DFT results

HfO2:Sc (Pca2₁, 6.25% cation-site substitution, 1.56% of O sites vacant for charge balance), coherent with the (111) plane of the polar phase at -3% biaxial strain, in its own most stable orientation, one SQS supercell (Hf30Sc2O63) / r²SCAN+rVV10 / CN_eff(Sc) 6.3 / average bond length of Sc 2.111 Å / CN_eff(Hf) 6.7 / average bond length of Hf 2.106 Å / CN_eff(O) 3.4 / average bond length of O 2.105 Å